hybrid DFT (HSE06) run on Tl₂PtAs₂S₆ in P3̄ finished: calculated smallest valence-to-conduction band separation at the same k-point = 1.88 eV, calculated energy gap including spin-orbit interaction = 1.54 eV, calculated min. direct gap (incl. SOC) = 1.89 eV
hybrid DFT (HSE06) run on CaCrP₂O₇ in P2₁/c finished: calculated smallest valence-to-conduction band separation at the same k-point = 3.94 eV
hybrid DFT (HSE06) run on CsNaReH₉ in Pnma finished: calculated smallest valence-to-conduction band separation at the same k-point = 6.25 eV, calculated energy gap including spin-orbit interaction = 6.08 eV, calculated min. direct gap (incl. SOC) = 6.08 eV
hybrid DFT (HSE06) run on sodium strontium orthoborate in P2₁/c finished: calculated smallest valence-to-conduction band separation at the same k-point = 5.68 eV, calculated energy gap including spin-orbit interaction = 5.68 eV
hybrid DFT (HSE06) run on Rb₂AgAsS₄ in Fddd finished: calculated smallest valence-to-conduction band separation at the same k-point = 2.97 eV, calculated energy gap including spin-orbit interaction = 2.71 eV
hybrid DFT (HSE06) run on SrPbHg₂F₈ in I4̄m2 finished: calculated smallest valence-to-conduction band separation at the same k-point = 4.41 eV, calculated energy gap including spin-orbit interaction = 3.70 eV, calculated min. direct gap (incl. SOC) = 4.36 eV
hybrid DFT (HSE06) run on NaNdGa₄Se₈ in Fddd (remark: 4f levels left out) finished: calculated smallest valence-to-conduction band separation at the same k-point = 2.39 eV
hybrid DFT (HSE06) run on Cm4Zr3TiO14 in R-3m finished: calculated smallest valence-to-conduction band separation at the same k-point = 4.25 eV, calculated energy gap including spin-orbit interaction = 3.67 eV